Calculated properties

- FeCoPd2 (I4/mmm), (100) surface, 3.7 Å film: LDA net moment 1.43 μB per atom
- scandium niobate (Pnc2, #30), Sb_Nb, 1 out of 8: r²SCAN+rVV10 substitution energy 4.78 eV
- IrNi (R-3m), (10-10) surface, 6.1 Å film: HSE density of states within about 0.2 eV of the Fermi level 0.664 states/eV per atom
- Hg2CdS2Se (C2, #5), neutral V_Se, 24-atom supercell, referenced to the pure elements: r²SCAN+rVV10 (remark: doubtful: it includes the strain energy of another functional's geometry) defect formation energy 1.34 eV